DFT results

PBEsol run on TiV6Mo5(010) surface in Cmmm, no. 65, 6.5 Å film finished: mean density of states in a window of roughly ±0.2 eV centred on EF = 1.297 states/eV per atom
GAM run on YHfIr2 in P4/mmm, no. 123, point defect Nb_Hf, 1 in 8 finished: substitution energy E_sub = 1.31 eV
MS-PBEl run on zinc-blende InSb in F-43m, Al substituting for In, 1 in 16 finished: substitution energy E_sub = -0.12 eV
r2SCAN run on HfTiNb6 in Cmmm, Ta substituting for Nb (next to 2 Hf, 10 Nb and 2 Ti), 1 in 24 finished: substitution energy E_sub = 0.03 eV
LDA run on VO (vanadium monoxide) in P4/nmm, no. 129, (100)-oriented surface, 9.8 Å film (remark: doubtful: it includes the strain energy of another functional's geometry) finished: E_surf = 1.24 J/m²
PBEsol run on Sc4FeTe in C2/c, no. 15 finished: softest optical mode frequency at q = 0 (negative if unstable) = 58.50 cm^-1
SevenNet-0 (machine-learned potential) run on Li5HF4 in R-3m, Pd substituting for Li (site 2 of 3), 1 in 20 finished: substitution energy E_sub = 1.71 eV
PBEsol run on Gd2S3 (gadolinium sesquisulfide) in Pnma, no. 62, (001)-oriented surface, 7.5 Å film finished: CBM depth below vacuum = 5.13 eV
PBEsol run on VIr7 in Fm-3m, no. 225, neutral point defect Va_Ir (next to 12 Ir), 32-atom cell, Ir-rich finished: defect formation enthalpy ΔHf = 2.23 eV
rVV10 run on Zr2S3Se in Pmn2_1, no. 31, 2D sheet, 1 layer finished: energy of cleavage = 0.35 J/m²
r2SCAN run on Pd3Au12In in P4/mmm finished: a-axis length = 4.092 Å, unit-cell edge length c = 16.43 Å
HSE06 run on akimotoite (magnesium metasilicate), point defect Pd_Mg, 1 in 8 (remark: doubtful) finished: calculated largest spacing between adjacent energy levels near the Fermi level = 3.473 eV; vs experiment: undoped MgSiO3 (enstatite, Pbca): band gap 8.8 eV (300 K, normal-incidence specular reflectance)
HSE06 run on Cs3Rb2AuSb2 in R-3m, no. 166 finished: G_Hill = 6.63 GPa, isotropic Young's modulus in the Voigt–Reuss–Hill (VRH) scheme = 17.27 GPa, elastic constant C11 = 27.01 GPa, elastic constant C12 = 11.01 GPa, elastic constant C13 = 4.49 GPa, elastic constant C33 = 36.69 GPa
AM05 run on La2Pd3InSn4 in P-4m2, no. 115, neutral point defect Vac_Sn (site 2 of 3), 30-atom cell, from the pure elements (remark: doubtful: it includes the strain energy of another functional's geometry) finished: defect formation enthalpy ΔHf = 2.29 eV
PBEsol run on Pd2AuAgSn4 in P2/m, no. 10 finished: mean density of states in a window of roughly ±0.4 eV centred on EF = 0.372 states/eV per atom
r2SCAN run on Ca3LaPt8 in Cm, Sr substituting for Ca (next to 4 Ca and 12 Pt), 1 in 9 finished: substitution energy E_sub = 0.27 eV